crystal  symmetry  system  method  remark  result  observed
zinc-blende AlAs  F-43m  Pb_Al, 1 in 27  r2SCAN+rVV10  doubtful  net spin moment of the cell 0.250 μB; largest spin moment on one atom 0.026 μB  -
Zn2Ti3O  -  film with its surfaces parallel to the (001) planes, about 8 Å thick (on the ordered crystal's own axes), with Cr for the outermost Ti  r²SCAN  -  density of states within about 0.2 eV of the Fermi level 0.628 states/eV per atom; spin polarisation near the Fermi level 2.17 %; largest spin moment on one atom 3.863 μB  -
Hf2IrCo2  -  (100) film, about 10 Å thick (on the ordered crystal's own axes), with Fe for the outermost Co  HSE  -  net magnetic moment 0.61 μB per atom  -
monoclinic TaTi2Zr3N6  C2/m  (0 1 0) facet, 9.4 Å film  r²SCAN  -  density of states within about 0.2 eV of the Fermi level 0.412 states/eV per atom  -
PdAu7Ag4  P-1  neutral Au vacancy (site 2 of 4), 24-atom cell  GGA-PBEsol  -  density of states within about 0.4 eV of the Fermi level 0.295 states/eV per atom  -
tetragonal Nb2Ti5HfN8  I4/mmm  -  HSE  -  density of states within about 0.4 eV of the Fermi level 0.365 states/eV per atom  -
monoclinic Ga9Au2Cu10Mg3Ca6  P2  far pair  HSE  doubtful: it includes the strain energy of another functional's geometry  interaction energy of the pair (negative for attraction) -0.481 eV  -
YSc4Pd5  P4/mmm  -  PET-OMAD-S (machine-learned potential)  -  volume 18.0 Å³ per atom  -
tetragonal CuNi3Fe2  P4/mmm  -  GGA-PBEsol  -  volume 10.8 Å³ per atom  -
alpha-CaF2  -  (3 1 1) facet, 4.9 Å film  HSEsol  doubtful: it includes the strain energy of another functional's geometry  surface energy 1.05 J/m²  CaF2 (Fm-3m): surface energy 0.45 J/m² (298 K)
monoclinic Ag3Au  C2/m  (0 1 0) facet, 8.6 Å film  HSE  doubtful: it includes the strain energy of another functional's geometry  surface energy 0.95 J/m²  -
B20 NiSi  P213  (001) surface, 6.7 Å film  MACE-MPA-0 (machine-learned potential)  -  surface energy 1.25 J/m²  -
rhombohedral ZnSnSbBi  R3m  -  GGA-PBEsol  -  bulk modulus 42 GPa  -
monoclinic Ag3CdSc8  C2/m  -  r²SCAN  -  volume 22.3 Å³ per atom  -
Ti2Ru  P4/mmm  Au substituting for Ru, 1 in 8  PET-OMat-S (machine-learned potential)  -  substitution energy 1.09 eV  -
TiTa2Nb3C3  R3  neutral N interstitial, 36-atom cell, from the pure elements  r²SCAN  -  formation energy -2.56 eV  -
rhombohedral Zr2B  R3m  (11-20) facet, 9.5 Å film  LDA  doubtful: the cells may differ in a second way, such as a distortion that only some of them made, so their differences needn't come from the stated change  density of states within about 0.2 eV of the Fermi level 0.995 states/eV per atom  -
tetragonal Ir2VTiSc  I-4m2  -  GGA-PBEsol  doubtful: it relaxed to a cell whose proportions differ from the given one's by over 8%  elastic Debye temperature 266.0 K  -
hexagonal Tl3PO4  P63  Sb_P, 1 in 4  HISS  -  calculated widest gap near the Fermi level 3.704 eV; calculated gap between filled and empty levels 3.704 eV  -
eta-Sn4Au  Ccce  (0 1 0) facet, 11.7 Å film  SOGGA  doubtful: it includes the strain energy of another functional's geometry  surface energy 0.48 J/m²  -
BaRuCoO5  C2/c  -  PET-OMat-S (machine-learned potential)  without LO-TO splitting  highest zone-center phonon frequency 646 cm⁻¹  -
Hf5ZnSb3  P63/mcm  neutral Hf vacancy (7-fold site), 36-atom cell, from the pure elements  r²SCAN  -  formation energy 1.47 eV  -
MoRu2Ni2  I4mm  -  r²SCAN  -  density of states within about 0.2 eV of the Fermi level 1.143 states/eV per atom  -
MnCo4Ni2  Cm  -  MGGAC  -  net magnetic moment 1.67 μB per atom  -